Simulation summary

compound & symmetry & method & result \\
\hline
NbS$_{6}$Ta$_{2}$ & #12 & r²SCAN+rVV10 & unscreened Drude plasma energy 2.91 eV; lowest of the three principal unscreened plasma energies 1.07 eV; position of the lowest plasmon resonance 21.41 eV; Q$_{LSP}$ (−ε′/ε″) at 633 nm 0.19; solar absorptance α$_{s}$ (opaque) 57 %; luminous transmittance of a 10 nm thick film 51 % \\
CuLa$_{2}$Mg$_{4}$Rh & #38 & r2SCAN meta-GGA & unscreened Drude plasma energy 3.03 eV; lowest of the three principal unscreened plasma energies 2.17 eV; position of the lowest plasmon resonance 11.34 eV; Q$_{LSP}$ (−ε′/ε″) at 633 nm 0.25; solar absorptance α$_{s}$ (opaque) 39 %; luminous transmittance of a 10 nm thick film 25 % \\
TiNiRhSn & F-43m & r2SCAN meta-GGA & unscreened Drude plasma energy 3.24 eV; position of the lowest plasmon resonance 14.59 eV; solar absorptance α$_{s}$ (opaque) 49 %; luminous transmittance of a 10 nm thick film 23 %; average interband dielectric loss factor ε″ over the 800–2500 nm band 26 \\
Zr5C3As2 & R-3m & r2SCAN meta-GGA & unscreened Drude plasma energy 3.98 eV; lowest of the three principal unscreened plasma energies 1.88 eV; position of the lowest plasmon resonance 19.49 eV; solar absorptance α$_{s}$ (opaque) 52 %; luminous transmittance of a 10 nm thick film 25 %; spectral width of the indefinite-permittivity range 0.37 eV \\
Ir$_{5}$PtW$_{2}$ & #38 & r2SCAN meta-GGA & unscreened Drude plasma energy 4.09 eV; lowest of the three principal unscreened plasma energies 3.83 eV; solar absorptance α$_{s}$ (opaque) 39 %; luminous transmittance of a 10 nm thick film 12 %; spectral width of the indefinite-permittivity range 0.00 eV; average interband dielectric loss factor ε″ over the 800–2500 nm band 47 \\
NiPt & #63 & r2SCAN meta-GGA & unscreened Drude plasma energy 5.84 eV; lowest of the three principal unscreened plasma energies 4.98 eV; Q$_{LSP}$ (−ε′/ε″) at 633 nm 0.31; solar absorptance α$_{s}$ (opaque) 30 %; luminous transmittance of a 10 nm thick film 17 %; spectral width of the indefinite-permittivity range 0.00 eV \\
Al$_{3}$ZnZr$_{12}$ & #123 & r2SCAN meta-GGA & unscreened Drude plasma energy 3.27 eV; position of the lowest plasmon resonance 16.11 eV; Q$_{LSP}$ (−ε′/ε″) at 633 nm 0.07; solar absorptance α$_{s}$ (opaque) 38 %; luminous transmittance of a 10 nm thick film 20 %; spectral width of the indefinite-permittivity range 0.00 eV \\
Ge$_{6}$Rh$_{4}$Y & #121 & r2SCAN meta-GGA & unscreened Drude plasma energy 2.96 eV; lowest of the three principal unscreened plasma energies 1.36 eV; position of the lowest plasmon resonance 18.14 eV; solar absorptance α$_{s}$ (opaque) 52 %; luminous transmittance of a 10 nm thick film 19 %; spectral width of the indefinite-permittivity range 0.00 eV \\
Zr2AgC & R-3m & r2SCAN meta-GGA & unscreened Drude plasma energy 3.33 eV; lowest of the three principal unscreened plasma energies 2.30 eV; position of the lowest plasmon resonance 13.75 eV; Q$_{LSP}$ (−ε′/ε″) at 633 nm 0.25; solar absorptance α$_{s}$ (opaque) 47 %; luminous transmittance of a 10 nm thick film 47 % \\
Pd$_{9}$SnY$_{2}$ & #123 & r2SCAN meta-GGA & unscreened Drude plasma energy 3.58 eV; lowest of the three principal unscreened plasma energies 3.17 eV; solar absorptance α$_{s}$ (opaque) 45 %; luminous transmittance of a 10 nm thick film 20 %; spectral width of the indefinite-permittivity range 0.00 eV; average interband dielectric loss factor ε″ over the 800–2500 nm band 27 \\
Au$_{6}$Ba$_{2}$Sr & #191 & r2SCAN meta-GGA & unscreened Drude plasma energy 4.30 eV; lowest of the three principal unscreened plasma energies 3.30 eV; position of the lowest plasmon resonance 7.40 eV; Q$_{LSP}$ (−ε′/ε″) at 633 nm 0.02; solar absorptance α$_{s}$ (opaque) 51 %; luminous transmittance of a 10 nm thick film 38 % \\
FrKPo$_{4}$ & #123 & r²SCAN+rVV10 & unscreened Drude plasma energy 6.60 eV; lowest of the three principal unscreened plasma energies 0.41 eV; position of the lowest plasmon resonance 4.11 eV; transparency bandwidth above the plasmon resonance 0.41 eV; Q$_{LSP}$ (−ε′/ε″) at 633 nm 11; solar absorptance α$_{s}$ (opaque) 31 % \\
Rh4Pt4Sb & I4/mmm & r2SCAN meta-GGA & unscreened Drude plasma energy 5.71 eV; lowest of the three principal unscreened plasma energies 5.55 eV; Q$_{LSP}$ (−ε′/ε″) at 633 nm 0.51; solar absorptance α$_{s}$ (opaque) 27 %; luminous transmittance of a 10 nm thick film 16 %; spectral width of the indefinite-permittivity range 0.00 eV \\
Ga$_{3}$RuSc$_{3}$Si$_{2}$ & #189 & r2SCAN meta-GGA & unscreened Drude plasma energy 2.53 eV; lowest of the three principal unscreened plasma energies 2.35 eV; position of the lowest plasmon resonance 15.78 eV; solar absorptance α$_{s}$ (opaque) 49 %; luminous transmittance of a 10 nm thick film 22 %; spectral width of the indefinite-permittivity range 0.00 eV \\
Pd$_{2}$Sn$_{2}$Sr & #11 & r2SCAN meta-GGA & unscreened Drude plasma energy 4.90 eV; lowest of the three principal unscreened plasma energies 3.49 eV; position of the lowest plasmon resonance 11.85 eV; Q$_{LSP}$ (−ε′/ε″) at 633 nm 1.2; solar absorptance α$_{s}$ (opaque) 32 %; luminous transmittance of a 10 nm thick film 45 % \\
Co$_{2}$CuPd$_{6}$ & #187 & r2SCAN meta-GGA & unscreened Drude plasma energy 5.52 eV; lowest of the three principal unscreened plasma energies 2.52 eV; position of the lowest plasmon resonance 7.96 eV; Q$_{LSP}$ (−ε′/ε″) at 633 nm 0.52; solar absorptance α$_{s}$ (opaque) 30 %; luminous transmittance of a 10 nm thick film 21 % \\
AsIrSr & #109 & r2SCAN meta-GGA & unscreened Drude plasma energy 2.49 eV; lowest of the three principal unscreened plasma energies 2.40 eV; position of the lowest plasmon resonance 13.90 eV; solar absorptance α$_{s}$ (opaque) 48 %; luminous transmittance of a 10 nm thick film 32 %; spectral width of the indefinite-permittivity range 0.00 eV \\
In$_{3}$LaTe$_{4}$ & #166 & r²SCAN+rVV10 & unscreened Drude plasma energy 1.57 eV; lowest of the three principal unscreened plasma energies 0.71 eV; position of the lowest plasmon resonance 13.59 eV; solar absorptance α$_{s}$ (opaque) 58 %; luminous transmittance of a 10 nm thick film 31 %; spectral width of the indefinite-permittivity range 0.00 eV \\
AlCo$_{2}$Si$_{2}$ & #164 & r2SCAN meta-GGA & unscreened Drude plasma energy 4.52 eV; lowest of the three principal unscreened plasma energies 3.79 eV; position of the lowest plasmon resonance 20.79 eV; solar absorptance α$_{s}$ (opaque) 53 %; luminous transmittance of a 10 nm thick film 38 %; spectral width of the indefinite-permittivity range 0.00 eV \\
CaGe$_{3}$Ru & #107 & r2SCAN meta-GGA & unscreened Drude plasma energy 4.25 eV; lowest of the three principal unscreened plasma energies 4.01 eV; position of the lowest plasmon resonance 16.74 eV; Q$_{LSP}$ (−ε′/ε″) at 633 nm 0.39; solar absorptance α$_{s}$ (opaque) 40 %; luminous transmittance of a 10 nm thick film 29 % \\
AgMg$_{2}$Zn$_{2}$ & #15 & r2SCAN meta-GGA & unscreened Drude plasma energy 6.61 eV; lowest of the three principal unscreened plasma energies 6.34 eV; position of the lowest plasmon resonance 11.28 eV; Q$_{LSP}$ (−ε′/ε″) at 633 nm 0.95; solar absorptance α$_{s}$ (opaque) 21 %; luminous transmittance of a 10 nm thick film 16 % \\
AgInLa$_{6}$ & #139 & r2SCAN meta-GGA & unscreened Drude plasma energy 2.85 eV; lowest of the three principal unscreened plasma energies 2.71 eV; position of the lowest plasmon resonance 9.70 eV; Q$_{LSP}$ (−ε′/ε″) at 633 nm 0.51; solar absorptance α$_{s}$ (opaque) 32 %; luminous transmittance of a 10 nm thick film 21 % \\
FeNbRu$_{2}$ & #225 & r2SCAN meta-GGA & unscreened Drude plasma energy 4.05 eV; position of the lowest plasmon resonance 10.17 eV; solar absorptance α$_{s}$ (opaque) 41 %; luminous transmittance of a 10 nm thick film 15 %; average interband dielectric loss factor ε″ over the 800–2500 nm band 37 \\
TiRhGa & P63/mmc & r2SCAN meta-GGA & unscreened Drude plasma energy 3.78 eV; lowest of the three principal unscreened plasma energies 3.11 eV; position of the lowest plasmon resonance 16.17 eV; Q$_{LSP}$ (−ε′/ε″) at 633 nm 0.15; solar absorptance α$_{s}$ (opaque) 39 %; luminous transmittance of a 10 nm thick film 23 % \\
Hf$_{4}$LaN$_{6}$ & #63 & r2SCAN meta-GGA & unscreened Drude plasma energy 2.96 eV; lowest of the three principal unscreened plasma energies 1.49 eV; position of the lowest plasmon resonance 1.53 eV; interband threshold energy E$_{ib}$ 0.65 eV; transparency bandwidth above the plasmon resonance 0.13 eV; solar absorptance α$_{s}$ (opaque) 66 % \\
HfZn2Si & P4/mmm & r2SCAN meta-GGA & unscreened Drude plasma energy 6.32 eV; lowest of the three principal unscreened plasma energies 5.60 eV; position of the lowest plasmon resonance 16.58 eV; solar absorptance α$_{s}$ (opaque) 41 %; luminous transmittance of a 10 nm thick film 21 %; spectral width of the indefinite-permittivity range 0.00 eV \\
Ba$_{4}$Cu$_{3}$In & #25 & r2SCAN meta-GGA & unscreened Drude plasma energy 2.50 eV; lowest of the three principal unscreened plasma energies 1.59 eV; position of the lowest plasmon resonance 8.07 eV; Q$_{LSP}$ (−ε′/ε″) at 633 nm 0.45; solar absorptance α$_{s}$ (opaque) 45 %; luminous transmittance of a 10 nm thick film 43 % \\
Pd$_{2}$SbSc & #225 & r2SCAN meta-GGA & unscreened Drude plasma energy 3.44 eV; position of the lowest plasmon resonance 13.37 eV; Q$_{LSP}$ (−ε′/ε″) at 633 nm 0.36; solar absorptance α$_{s}$ (opaque) 49 %; luminous transmittance of a 10 nm thick film 31 %; average interband dielectric loss factor ε″ over the 800–2500 nm band 19 \\
CoTi$_{2}$V$_{2}$ & #139 & r2SCAN meta-GGA & unscreened Drude plasma energy 4.05 eV; lowest of the three principal unscreened plasma energies 2.08 eV; position of the lowest plasmon resonance 16.48 eV; Q$_{LSP}$ (−ε′/ε″) at 633 nm 0.03; solar absorptance α$_{s}$ (opaque) 40 %; luminous transmittance of a 10 nm thick film 19 % \\
CuRuScZr & #216 & r2SCAN meta-GGA & unscreened Drude plasma energy 4.57 eV; position of the lowest plasmon resonance 13.91 eV; Q$_{LSP}$ (−ε′/ε″) at 633 nm 0.06; solar absorptance α$_{s}$ (opaque) 44 %; luminous transmittance of a 10 nm thick film 29 %; average interband dielectric loss factor ε″ over the 800–2500 nm band 32 \\
Zr2AuGe2 & P4/mbm & r2SCAN meta-GGA & unscreened Drude plasma energy 2.76 eV; lowest of the three principal unscreened plasma energies 2.16 eV; position of the lowest plasmon resonance 16.98 eV; solar absorptance α$_{s}$ (opaque) 49 %; luminous transmittance of a 10 nm thick film 23 %; spectral width of the indefinite-permittivity range 0.00 eV \\
Y2Au4CdIn & P4/mmm & r2SCAN meta-GGA & unscreened Drude plasma energy 6.11 eV; position of the lowest plasmon resonance 11.60 eV; Q$_{LSP}$ (−ε′/ε″) at 633 nm 1.5; solar absorptance α$_{s}$ (opaque) 27 %; luminous transmittance of a 10 nm thick film 42 %; spectral width of the indefinite-permittivity range 0.00 eV \\